DFT results

[RPBE] BaCaZr2O6 (Pm, no. 6): hole eff. mass (directional harmonic avg.) = 1.681 m_0